1. niobium trisulfide-I (space group P-1, No. 2): r2SCAN+rVV10 mean atomic volume 19 Å3/atom
2. Be3Te5 (space group P42/mmc, No. 131): r2SCAN+rVV10 mean atomic volume 26 Å3/atom